DFT results

cubic titanium carbide (Fm-3m), B(i) defect, B at the most stable site, with 4 C and 4 Ti neighbors, relative to α-rhombohedral boron; PBEsol on rescaled r²SCAN geometries (remark: not checked against measurements); E_sol (no ZPE) 1.71 eV
reaction Ru(cymene)(chd)* → Ru(cymene)* + chd* on Ru(0001), chd: 1,3-cyclohexadiene, cymene: p-cymene; rev-vdW-DF2 (remark: this method missed its lab check; the path may rise further; only an estimate, as no saddle converged); activation barrier relative to the adsorbed reactant 1.13 eV; saddle-point energy with respect to the gaseous reactant -0.70 eV
hexagonal cadmium sulphide, C(i) defect; HSE06 (remark: a lower state may be missing; this method missed its lab check); charge-state transition level (+3/+1) referenced to the VBM 0.77 eV; charge-state transition level (+3/+1) under the CBM 1.46 eV; charge-state transition level (+1/0) referenced to the VBM 1.47 eV; charge-state transition level (+1/0) under the CBM 0.76 eV
gaseous GaF2(SMe2), name: (dimethyl sulfide)difluorogallium; ωB97M-V//ωB97X-D3(BJ) (remark: not checked against measurements); adiabatic electron affinity (anion is a weakly bound complex of fragments) 2.46 eV